Calculated properties

With r2SCAN-D4//ωB97X-D3(BJ), we obtain for the gas-phase abstraction Rh(Me-amd)(CO)2 + H → Rh(CH3NC(CH2)NCH3)(CO)2 + H2 (Me-amd: N,N'-dimethylacetamidinate) (remark: the same calculation in ωB97M-V missed its lab check on transition metals' reaction enthalpies) a ΔH_rxn at 298 K of -51.0 kJ mol⁻¹. With PBE0-D3(BJ), we obtain for the gas-phase reaction S(NMe2)2 → SH(NMe2) + MeN=CH2 (remark: not checked against measurements) an enthalpy of reaction at 298 K of 73.9 kJ mol⁻¹ and a ΔS_rxn at 298 K and 1 bar of 178 J/(mol K).